First-principles data

ZrMoN2 (P-6m2) (+0.5% biaxial strain in the (0001) plane) was studied in vdW-DF-cx, where its density of states within about 0.2 eV of the Fermi level equals 0.417 states/eV per atom, its mean Fermi velocity equals 4.461 10⁵ m/s, its energy relative to the unstrained cell equals 1.191 meV/atom and its mean in-plane stress, positive in tension equals 2.677 GPa.
Within LAK, ordered In0.5Ga0.5As (#31) (fixed InGaP2 cell) is found to have a mean electron mass of 0.09 electron masses.
A sheet of GeSb2Te4 (+3% biaxial strain in its plane) was studied in HSE06 (remark: doubtful: the step to a band edge, which was taken from another method's bands, may not hold here), where its calculated band gap equals 0.3 eV.
CdCl2 (#166) was studied in optB88-vdW, where its bulk modulus equals 24 GPa.
Within MACE-MPA-0 (machine-learned potential), Mg4OSe3 (#160) (remark: without LO-TO splitting) is found to have a top optical phonon of 533 cm⁻¹.
Pb2ZrTiO6 (Imm2) was studied in MACE-MPA-0 (machine-learned potential), where its energy of formation equals -2.5 eV per atom.
Within SevenNet-l3i5 (machine-learned potential), ordered Sn0.5Si0.5O2 (#186) is found to have a lowest optical phonon at the zone centre (negative if imaginary) of -118.4 cm⁻¹.
Within LDA, ordered Zr0.5Ti0.5Si0.75Ge0.25 (#6) (biaxial ε_∥ = +1.2%, (100) plane) is found to have a volume of 16 Å³ per atom.